Computed values

formula & symmetry & theory & lowest optical phonon at the zone centre (negative if imaginary) [cm⁻¹] \\
\hline
Ni2GaAl2 & P3m1 & SevenNet-0 (machine-learned potential) & 114.5 \\
Ga2AlAs2Sb & Pmn2_1 & PET-OMAD-S (machine-learned potential) & 47.59 \\